DFT results

SevenNet-l3i5 (machine-learned potential) predicts that ordered PtGe<sub>0.375</sub>Si<sub>0.625</sub> (No. 6) (-1% biaxial strain in the (001) plane) has an E(ε) − E(0) of 1.205 meV atom⁻¹ and a direction-averaged in-plane stress σ<sub>ip</sub> (positive for tension) of -1.209 GPa.

Stillinger-Weber (force field) predicts that CdZn<sub>4</sub>S<sub>4</sub>Se (No. 160) (+4.5% shear strain between [1-100] and [0001]) has an E(ε) − E(0) of 3.674 meV atom⁻¹ and a tangential stress of 1.266 GPa.

PET-OMat-S (machine-learned potential) gives FeNi2TeO6 (R3) (+2% biaxial strain in the (0001) plane) (remark: not the ground state) an E(ε) − E(0) of 8.241 meV atom⁻¹ and a direction-averaged in-plane stress σ<sub>ip</sub> (positive for tension) of 5.834 GPa.

DFT-PBEsol gives SbBN<sub>2</sub> (No. 160) (-2.4% biaxial strain in the (0001) plane) (remark: doubtful) an E(ε) − E(0) of 20.97 meV atom⁻¹.

GFN1-xTB (tight binding) predicts that ordered Si<sub>0.5</sub>Ge<sub>0.25</sub>Sn<sub>0.25</sub> (No. 51) (-0.8% uniaxial strain along [100]) has an E(ε) − E(0) of 0.521 meV atom⁻¹ and a σ<sub>uniaxial</sub> (tensile > 0) of -0.529 GPa.

PET-OMAD-S (machine-learned potential) gives klockmannite CuSe (No. 194) (-2% uniaxial strain along [0001]) an E(ε) − E(0) of 2.958 meV atom⁻¹ and a σ<sub>uniaxial</sub> (tensile > 0) of -2.537 GPa.

PET-OMat-S (machine-learned potential) predicts that ordered Ga<sub>0.5</sub>Al<sub>0.5</sub>N (No. 156) (+1.6% biaxial strain in the (0001) plane, other dimensions held) has an E(ε) − E(0) of 8.036 meV atom⁻¹ and a direction-averaged in-plane stress σ<sub>ip</sub> (positive for tension) of 6.935 GPa.

rev-vdW-DF2 gives Al2PAs (Cm) (+1% uniaxial strain along [100]) (remark: doubtful: it includes the strain energy of another functional's geometry) an E(ε) − E(0) of 0.042 meV atom⁻¹.

revPBE+D3(BJ) predicts that the strontium fluoride SrF<sub>2</sub> (No. 62) (+2.4% shear strain between [001] and [010]) has an E(ε) − E(0) of 0.258 meV atom⁻¹ and a tangential stress of 0.256 GPa.

DFT-PBEsol gives SnGe<sub>3</sub>Si<sub>2</sub>N<sub>8</sub> (No. 6) (-1.6% uniaxial strain along [010]) an E(ε) − E(0) of 3.847 meV atom⁻¹ and a σ<sub>uniaxial</sub> (tensile > 0) of -6.170 GPa.

DFT (LDA) gives protoenstatite (MgSiO<sub>3</sub>) (-1.2% biaxial strain in the (001) plane) an E(ε) − E(0) of 2.741 meV atom⁻¹ and a direction-averaged in-plane stress σ<sub>ip</sub> (positive for tension) of -3.176 GPa.

PBEsol0 gives intermetallic NbMnCoAl (No. 216) (-1% biaxial strain in the (001) plane) (remark: doubtful: it includes the strain energy of another functional's geometry) an E(ε) − E(0) of -1.510 meV atom⁻¹.